1. spinel CdAl2O4 (space group Fd-3m), +1.5% shear strain between [110] and [001]: GW (G₀W₀@HSE06) calculated electronic band gap 5.3 eV
2. RbIBr2 (space group P63/mmc): DD-RSH-CAM calculated smallest valence-to-conduction band gap at the same k-point 4.883 eV
3. Ba<sub>4</sub>BiTe<sub>2</sub>Br (space group I4/mmm): HSE frequency of the lowest Γ-point optical mode (negative values denote imaginary frequencies) 40.41 cm^-1
4. ordered Ge<sub>0.25</sub>Si<sub>0.75</sub> (space group P-3m1): SG4 frequency of the lowest Γ-point optical mode (negative values denote imaginary frequencies) 63.96 cm^-1
5. MoNiSi<sub>2</sub> (space group P4/nmm): DFT-LDA density of states within about 0.2 eV of the Fermi energy 0.233 states/eV per atom
6. CuAu-type copper indium sulfide: PET-OMat-S+D3(BJ) (machine-learned potential) Debye temperature from elastic constants 271.9 K; vs experiment: CuInS2 (I-42d): Debye temperature 273 K (T -> 0 K)
7. LaCuAl<sub>5</sub> (space group P4/mmm): GGA-PBEsol electron-phonon resistivity at 300 K 20 μΩ-cm
8. anti-ThCr2Si2-type Gd<sub>2</sub>BiO<sub>2</sub>: MACE-MPA-0 (machine-learned potential) (remark: without LO-TO splitting) highest Γ-point phonon frequency 498 cm^-1